Simulation summary

crystal; symmetry; system; theory; remark; result
PbSi2O6; P-31m; (10-11) surface; r2SCAN+rVV10; about 0.8 eV less on a face of like energy; "semilocal ionisation energy 8.23 eV; semilocal electron affinity 6.59 eV"
KMg2InO4; P2/m; (001) surface; r2SCAN+rVV10; about 3.5 eV more on a face of like energy; "semilocal ionisation energy 1.12 eV; semilocal electron affinity -2.17 eV"
Ge4Se7F2; C2, No. 5; (001) surface plane; r2SCAN+rVV10; -; "semilocal ionisation energy 7.37 eV; semilocal electron affinity 5.93 eV"
Lu2Si2O7; Fd-3m; (110) surface, against: GaAs; r²SCAN; -; "semilocal ionisation energy 6.28 eV; semilocal electron affinity 0.58 eV"
Na2GeSeS2; Cmc21, No. 36; (100) surface plane, against: water; r²SCAN; -; "semilocal ionisation energy 5.12 eV; semilocal electron affinity 2.50 eV"
WZrSrBaO4N2; Cc, No. 9; (010) surface plane; r2SCAN+rVV10; -; "semilocal ionisation energy 1.52 eV; semilocal electron affinity -0.01 eV"
gallium monoxide; P63/mmc, No. 194; (0001) surface plane; r2SCAN+rVV10; -; "semilocal ionisation energy 7.02 eV; semilocal electron affinity 5.73 eV"
ordered Sn0.75Ge0.25Se; Pm, No. 6; (100) surface plane, against: TiO2; r2SCAN+rVV10; from the mean of two unlike faces; "semilocal ionisation energy 4.69 eV; semilocal electron affinity 3.92 eV"
Th5LaK2O11N; P21/m, No. 11; (001) surface plane; r²SCAN; -; "semilocal ionisation energy 1.03 eV; semilocal electron affinity -2.26 eV"
Cs2Lu4MgTe8 (cesium lutetium magnesium telluride); Pmma, No. 51; (100) surface plane; r2SCAN+rVV10; -; "semilocal ionisation energy 4.76 eV; semilocal electron affinity 3.44 eV"
half-Heusler MgLiSb; -; (110) surface plane; r2SCAN+rVV10; -; "semilocal ionisation energy 4.61 eV; semilocal electron affinity 3.14 eV"
AlBa3O3NH2; Cmce, No. 64; (101) surface plane; r2SCAN+rVV10; -; "semilocal ionisation energy 2.67 eV; semilocal electron affinity -0.92 eV"
Y3AlO6 (yttrium aluminum oxide); Cmc21, No. 36; (110) surface plane; r²SCAN; -; "semilocal ionisation energy 5.47 eV; semilocal electron affinity 0.36 eV"
BaTiN2 (barium titanium nitride); Pbca, No. 61; (010) surface plane; r2SCAN+rVV10; -; "semilocal ionisation energy 1.89 eV; semilocal electron affinity 0.01 eV"
Zn9O9HF; Pm, No. 6; (100) surface plane; r2SCAN+D3; -; "semilocal ionisation energy 8.04 eV; semilocal electron affinity 6.66 eV"
LaPS; Pnma, No. 62; (001) surface plane; r2SCAN+rVV10; -; "semilocal ionisation energy 5.18 eV; semilocal electron affinity 4.69 eV"
Ba2CdTeO6; I4/m; (101) surface, against: water; r2SCAN+rVV10; about 1.7 eV more on a face of like energy; "semilocal ionisation energy 4.77 eV; semilocal electron affinity 2.78 eV"
Cd4S4HBr; P21/m, No. 11; (001) surface plane; r2SCAN+rVV10; -; "semilocal ionisation energy 7.05 eV; semilocal electron affinity 5.14 eV"
Li2TiSnO10As2; P21/m, No. 11; (001) surface plane, against: Si; r2SCAN+rVV10; "from the mean of two faces 0.6 eV apart; about 1.2 eV more on a face of like energy"; "semilocal ionisation energy 7.07 eV; semilocal electron affinity 3.58 eV"
SrNdGaO4; Pna21; (100) surface, against: CdTe; r2SCAN+rVV10; 4f levels left out; "semilocal ionisation energy 4.73 eV; semilocal electron affinity 0.36 eV"
PtNaAsS2; P21, No. 4; (001) surface plane, against: InP; r2SCAN+rVV10; -; "semilocal ionisation energy 4.56 eV; semilocal electron affinity 2.72 eV"
CaCd3(OH)S3Cl; Pmc21; (010) surface; r2SCAN+rVV10; -; "semilocal ionisation energy 7.40 eV; semilocal electron affinity 5.65 eV"
ZnSbAsO6; P42nm, No. 102; (100) surface plane; r2SCAN+rVV10; -; "semilocal ionisation energy 8.44 eV; semilocal electron affinity 7.06 eV"
LiTlBa2Mg4W2O24P4; C2, No. 5; (001) surface plane, against: water; r2SCAN+rVV10; -; "semilocal ionisation energy 9.75 eV; semilocal electron affinity 6.82 eV"
Ti4AlGe2AsO16; Pmma, No. 51; (001) surface plane; r²SCAN; -; "semilocal ionisation energy 7.92 eV; semilocal electron affinity 6.27 eV"
Ra2Ba2O7; P4/nmm, No. 129; (001) surface plane; r²SCAN; -; "semilocal ionisation energy 3.66 eV; semilocal electron affinity 1.53 eV"
BaLa2O4; Fd-3m; (100) surface; r²SCAN; -; "semilocal ionisation energy 4.09 eV; semilocal electron affinity 0.14 eV"
MnGe2O6; P42/mnm; (110) surface; r²SCAN; -; "semilocal ionisation energy 8.08 eV; semilocal electron affinity 6.35 eV"
Sc2BiSbO8; Cm, No. 8; (010) surface plane; r2SCAN+rVV10; -; "semilocal ionisation energy 7.78 eV; semilocal electron affinity 6.89 eV"
ordered Ba0.5Sr0.5TaO2N; Cmc21, No. 36; (010) surface plane; r2SCAN+rVV10; -; "semilocal ionisation energy 2.20 eV; semilocal electron affinity 1.21 eV"
Ag3TaTe4 (silver tantalum telluride); P-43m, No. 215; (100) surface plane, atoms: as cut, against: TiO2; r2SCAN+rVV10; -; "semilocal ionisation energy 4.38 eV; semilocal electron affinity 2.96 eV; barrier for electrons from rutile TiO2 without a hybrid 2.39 eV; barrier for holes from rutile TiO2 without a hybrid -3.18 eV; limiting barrier from rutile TiO2 without a hybrid -3.18 eV"
Au3NbTe4; P-43m; (100) surface, against: TiO2; r2SCAN+rVV10; -; "semilocal ionisation energy 4.55 eV; semilocal electron affinity 3.38 eV"